{"formula": "2H-MoS2 (P63/mmc) with As on 1.56% of the S sites (5.8×10²⁰ cm⁻³)", "case": "bulk layered crystal, periodic array of neutral dopants, at the undoped r2SCAN+rVV10 lattice, no spin-orbit coupling", "xc": "HSE06 on r²SCAN+rVV10 geometries", "remark": "not checked against measurements", "Fermi level depth below the valence band maximum (undoped host, rigid-band approximation, same hole concentration) [eV]": 0.343, "electronic density of states at EF from the undoped band structure, held rigid with the same number of valence band holes [per eV per cm³]": 2.7e+21}
{"formula": "single Ru adatom on the Ta(110) surface whose outermost layer is one-quarter Pb", "xc": "r²SCAN+rVV10", "remark": "the added element's arrangement is assumed", "shortest distance to an Ta atom at the most stable adsorption site [angstrom]": 2.45, "had at the global-minimum site (zero at the clean surface's outermost atom) [angstrom]": 1.03, "Bader charge at the lowest-energy site [e]": -0.87, "magnitude of the adatom's Hirshfeld magnetic moment (spin only) at the lowest-energy site [μB]": 0.00}
{"formula": "cubic Y2O3", "sg": "Ia-3", "case": "vacancy of Y next to interstitial H, charge -1, spin 1/2, on the Y site with 6 O at a mean 2.28 Å, about C1 symmetry, nucleus: Y with 6 O at 2.12 to 2.39 Å, 2.39 Å from the atom with the most spin", "xc": "DD-PBE0 on HSE06 geometries", "remark": "this charge is never the stable one; the isotropic part lacks core polarization", "isotropic HFCC of ⁸⁹Y [MHz]": 5.14, "A_dip(⁸⁹Y) (A∥ = A_iso + 2A_dip) [MHz]": 0.27}
{"formula": "thermal ALD of Ir on Ir(111) from Ir(CH2CHCH2)(CO)3, then HCOOH", "case": "doses: 10 Pa for 2 s then 100 Pa for 10 s, with 5 s purges", "xc": "a mean-field microkinetic model on optB88-vdW//rev-vdW-DF2 (worse than guessing on published processes)", "remark": "this model missed its lab check; the model has no sink for the precursor's carbon, so any that stays limits growth; unlimited, CVD-like growth from an endless supply of gas, with solid C favoured", "net growth per cycle of iridium at a deposition temperature of 200 °C [atoms/nm²]": 0.21, "net growth per cycle of iridium at a deposition temperature of 300 °C [atoms/nm²]": 24, "net growth per cycle of iridium at a deposition temperature of 400 °C [atoms/nm²]": 1400}
{"formula": "Ge(100)-(2×1):H with one H on each dimer atom", "case": "etch step (*Ge)GeBr3 + Br(g) → *Ge• + GeBr4(g) (Br• breaking the last Ge-Ge back bond; once the site has reacted with 2 HBr), surface unit cell of 1.28 nm²", "xc": "r²SCAN+rVV10", "remark": "its electronic state is in doubt", "interatomic Ge-Br distance in the activated complex (bond made by the reaction) [angstrom]": 2.41, "Ge-Ge interatomic distance at the saddle point, a bond the reaction breaks [angstrom]": 2.94, "ω_imag at the TS, lower bound on its absolute value [cm^-1]": 41}
{"formula": "hexagonal lanthanum oxide", "sg": "P-3m1, no. 164", "case": "substitutional cobalt on the lanthanum site, total spin moment of 3 μB in the -1 charge state and 2 μB in the -2 charge state, with a metastable structure in the -1 charge state", "xc": "HSE06 + one-dimensional multiphonon theory", "remark": "it has rearranged away from the named sites; a real capture probably passes through an excited state; such values missed their lab check badly, and real capture can be far faster", "direct multiphonon electron capture cross-section at 300 K, charge state -1 [cm²]": 2.2e-17, "direct multiphonon electron capture cross-section at 150 K, charge state -1 [cm²]": 5.8e-18, "direct multiphonon electron capture cross-section at 450 K, charge state -1 [cm²]": 4.3e-17, "electron capture coefficient Cn at 300 K by direct multiphonon capture, initial charge state -1 [cm³/s]": 2.5e-10, "Eσ for electron capture near 300 K, initial charge state q = -1 [eV]": 0.05}
{"formula": "an O vacancy near the interface of amorphous Al2O3 on β-Ga2O3(-201)", "case": "1.4 Å into the amorphous Al2O3 from interface 1", "xc": "r²SCAN", "remark": "one site in one model; a metastable level in HSE06; the same calculation in HSE06 missed its lab check", "ε(+1/0) − E_VBM(β-Ga2O3) [eV]": 2.69}
{"formula": "amorphous multicomponent oxide with In, Ga and Zn cations in a mole ratio of 1:4:1", "case": "Ga atom (bonded to 5 O; 3.78 Å from the defect) at an O vacancy holding one H (charge -1; as H on metal; the missing O was bonded to 1 In, 1 Ga and 2 Zn; nearest metals Zn at 1.9 Å, Zn at 2.0 Å, Ga at 2.2 Å, In at 2.2 Å and Ga at 3.4 Å)", "xc": "LAK on r²SCAN geometries", "remark": "such values missed their lab check; a learned potential made the glass; metals trap two of the electrons, and in HSE06 such forms are almost never as stable as charge +1; includes a lasting rearrangement of the glass", "nuclear quadrupole coupling constant C_Q of ⁷¹Ga [MHz]": 12.0}
{"formula": "monoclinic ZrO2", "sg": "P21/c", "case": "Ca on Zr's site next to Cl on O's site, charge -2, spin 1/2, on the O site with 3 Zr at a mean 2.09 Å, about C1 symmetry, nucleus: Zr with 7 O at 2.07 to 2.29 Å, 3.11 Å from the atom with the most spin", "xc": "DD-PBE0 on HSE06 geometries", "Voronoi spin population of the atom [electrons]": 0.187}
{"formula": "Si-O bond scission in Si(CH3)(OH)2-OSi(OH)3 (low-k SiCOH cluster model) by aqueous F⁻ in the presence of NH4⁺", "case": "with 3 extra water molecules treated explicitly, 1 mol L⁻¹ preassembled etchant, via an associative pathway", "xc": "r²SCAN-D4/SMD//B3LYP-D4", "remark": "this method missed its lab check", "Gibbs free energy of the reactant complex relative to the separated reactants at 25 °C [kJ/mol]": -6.4, "free energy of the Si–F bond-forming transition state TS1 relative to the isolated reactants at 25 °C [kJ/mol]": 44.5, "ΔGIM relative to the sum of the isolated reactants (adduct intermediate, T = 25 °C) [kJ/mol]": 34.7, "relative free energy of TS2 at 25 °C (Si-O cleavage, separated reactants taken as zero) [kJ/mol]": 51.0, "free energy of the product complex with respect to the isolated reactants at 25 °C [kJ/mol]": 17.1}
{"formula": "BP", "sg": "F-43m", "case": "in shear on (111) along [1-10], other stresses relaxed", "xc": "r²SCAN", "lowest Christoffel eigenvalue ρv² over all propagation directions at 28% shear strain [GPa]": 16.6}
{"formula": "bare (111) slab of bixbyite-phase In2O3", "case": "N atom (bonded to 2 C and Hf, and to In of the surface; one of 2 alike) of intact adsorbed HfCp(NMe2)3, areal coverage of 0.56 per square nanometer", "xc": "r²SCAN on r²SCAN+rVV10 geometries", "remark": "at best metastable, as a reacted form is lower", "initial-state Bader charge of N (no core hole) [e]": -1.26, "q_Bader(N) with the core hole (hole charge included) [e]": -1.20, "increase in the adsorbate's Bader electron population with the core hole (an overestimate of the charge transfer)": 0.23, "initial-state ΔBE(N 1s) range across like atoms (max − min) [eV]": 0.08}